First-principles data

When a Sn-for-As substitution (Sn_As) in rhombohedral francium copper arsenide Fr3Cu3As2 (R-3m) (1 of 8 replaced) is calculated with HSE06 hybrid DFT, the theoretical electronic gap between occupied and empty levels is 0.528 eV, the total magnetization of the cell is 1 μ_B and the largest local spin magnetic moment μ_spin is 0.152 μ_B.
We ran PET-OMat-S (machine-learned potential) on tetragonal intermetallic Pt8Cu (I4/mmm) and found that its G_Hill is 57.00 GPa, its isotropic Young's modulus in the Voigt–Reuss–Hill (VRH) scheme is 157.9 GPa, its elastic constant C11 is 318.7 GPa, its elastic constant C12 is 165.0 GPa, its elastic constant C13 is 204.1 GPa and its elastic constant C33 is 273.9 GPa.
We ran HSE06 hybrid DFT on trigonal intermetallic LaRhSn (P31m) and found that its N(E) within ~0.4 eV of E_F is 0.505 states/eV per atom.
When a neutral Ge vacancy in SrGeN2 (I-42d) (32-atom cell) is calculated with r2SCAN meta-GGA, the mean outward relaxation of the nearest neighbours around the defect is 0.182 Å and the maximum host-atom displacement Δr_max is 0.303 Å.
We ran MACE-MPA-0 (machine-learned potential) on a (311) slab of gamma′-AlNi3 (Pm-3m) (6.4 Å slab) and found that its surface energy σ is 2.6 J/m2.
We ran HSE06 hybrid DFT on tetragonal potassium sodium niobium oxide KNaNb2O6 (P4/mmm) and found that its heat of formation is -2.6 eV/atom.
We ran HSE06 hybrid DFT on monoclinic AlSc3Se4Te2 (C2) and found that its theoretical band gap E_g is 1.3 eV.
When orthorhombic intermetallic VPtGa (Cmcm) is calculated with r2SCAN meta-GGA, the lattice parameter along the a axis is 4.342 Å, the b-axis lattice constant is 7.593 Å and the cell parameter along the c axis is 5.378 Å.
When orthorhombic PdRb2SSe (Imm2) is calculated with HISS, the theoretical maximum gap around the Fermi energy is 2.464 eV and the theoretical electronic gap between occupied and empty levels is 2.464 eV.
When a (11-20) slab of CoPdO2 delafossite (4.2 Å slab) is calculated with GGA-PBEsol, the magnetic moment per atom is 0.3 Bohr magnetons per atom.
We ran MS-B86bl on hexagonal Nb4BC7 (P-6m2) and found that its mean atomic volume is 9 Å3/atom.
We ran HSE06 hybrid DFT on orthorhombic scandium titanium niobium carbide ScTi2NbC4 (Imma) and found that its heat of formation is -0.9 eV/atom.